Calculated properties

## MnAlSi [P4/nmm]
v2-sregTM results
magnetic moment: 0.57 μB per atom